DFT results

According to HSE06 (relaxed in HSE06), fluorine incorporated in place of oxygen in an amorphous InGaZnO4 network quenched at 270 kelvin per picosecond (O site originally coordinated by Ga (1.88 Å), two In (2.08 and 2.36 Å) and Zn (2.28 Å)) (remark: a learned potential made the glass; not checked against measurements; one site in one model) has a reaction energy of filling the O vacancy (negative if favourable) (from ½F2, charge 0 when empty and +1 when filled, Fermi level at the conduction band minimum) of -3.75 eV and a reaction energy of filling the O vacancy (negative if favourable) (from ½F2, charge +2 when empty and +1 when filled, Fermi level at the conduction band minimum) of -4.33 eV.